{"compound": "F7PSi", "space_group": "P213, no. 198", "method": "DFT-r2SCAN", "magnetic moment per atom [μB/atom]": 0.0}